First-principles data

When a freestanding (011)-oriented ZrO2 thin film 8 cation layers thick, cut from the ferroelectric orthorhombic Pca2_1 phase (polar axis c, with 1 × (O²⁻ added on the positive face and O²⁻ taken off on the negative face) per 38 Å² cell) is calculated with HSE06 on r²SCAN+rVV10 geometries (remark: not checked against measurements; includes the effect of the field from its faces' net charge; it may have no barrier to the lower form; only metastable), the excess energy per surface area (mean of both faces, relative to the crystal) is 1.611 J/m² and the energy relative to the bulk monoclinic (P21/c) phase is 538.1 meV per cation.

When the ligand transfer F* + AlCl(CH3)2 → CH3* + AlFCl(CH3), which hands CH3 to a top Sc atom (originally bonded to 5 F) on ScF3(100) at its fivefold site (lateral cell area of 1.62 nm²) is calculated with r²SCAN+rVV10 (remark: not checked against measurements), the adsorption energy before reaction (negative if bound) is -2.36 eV, the reaction energy (from the separated reactants to the adsorbed products, before desorption) is -1.80 eV and the reaction energy (from the separated reactants to the separated products, in the surface's lowest form found) is 0.86 eV.

When the reaction HCl(g) → HCl(surface, split or whole) on HCl/α-Al2O3(0001) adsorption system (15.3 molecules nm⁻², initially clean surface) (lateral cell area of 1.37 nm²) is calculated with r²SCAN+rVV10 (remark: not checked against measurements; a rebuilt layer, which a real surface needn't reach), the mean reaction energy (from zero up to this coverage) is -0.73 eV and the mean reaction energy (from 10.2 per nm² up to this coverage) is 0.38 eV.

We ran HSE06 on r²SCAN geometries on an O atom (bonded to 2 Ga and 2 Zn; 3.44 Å from the defect) at an O vacancy (charge +2; the missing O was bonded to 2 In and 2 Zn; nearest metals Zn at 1.9 Å, Zn at 2.3 Å, In at 2.3 Å, In at 3.0 Å and Zn at 3.3 Å) in low-density a-InGaZnO4 model with ρ = 4.75 g·cm⁻³ (remark: such values missed their lab check; a learned potential made the glass; the structure isn't a minimum in HSE06; includes a lasting rearrangement of the glass) and found that its quadrupole coupling C_Q of ¹⁷O is 3.25 MHz.

We ran r²SCAN+rVV10 on a N3≡Ga• dangling bond near the SiO2/GaN polar-face interfaces (0.7 Å into the GaN from interface 1, the Ga face, (0001), of GaN against SiO2, total charge 0, reaction: Ga-H + H2O → Ga-OH + H2) (remark: one path at one site in one model; an end point may not be fully relaxed; not checked against measurements) and found that its energy of the initial state relative to the neutral passivated site alone and H2O in the gas is -2.01 eV.

When the reaction O-H* + Ru(tmm)(CO)3 → O-Ru(CO)3(tmm·H)* (Ru(tmm)(CO)3 = tricarbonyl(trimethylenemethane)ruthenium) on wurtzite CoO(0001) with 5.7 bridging OH per nm² (a model of cobalt's native oxide) (1.40 nm² cell) is calculated with r²SCAN+rVV10, the length of the new H-C bond in the product is 1.09 Å and the length of the new Ru-O bond in the product is 2.10 Å.

We ran CCSD(T)//ωB97X-D3(BJ) on the gas-phase dissociative ionization e⁻ + SH(NMe2) → SH⁺ + NMe2 + 2 e⁻ (remark: not checked against measurements) and found that its thermochemical threshold energy at 0 K is 12.87 eV.

We ran ωB97X-D3(BJ) on gaseous FeF(CO)⁻ (triplet, anion of: carbonylfluoroiron) and found that its Fe-F distance is 1.852 Å, its Fe-C distance is 1.713 Å and its C-Fe-F angle is 180 degrees.